{"formula": "monoclinic HfO2", "sg": "P21/c", "case": "Sn on Hf's site next to W on Hf's site, charge -2, spin 1, about C1 symmetry, nucleus: W with 7 O at 1.97 to 2.21 Å, part of the defect and with the most spin", "xc": "DFT-HSE06", "remark": "transition-metal guests' couplings missed their lab check; the orbital term is left out, and may be large; the isotropic part lacks core polarization; in a test radical the isotropic part was over 25% off the all-electron value", "b(¹⁸³W) (hyperfine tensor with A∥ = a + 2b) [MHz]": -9.84}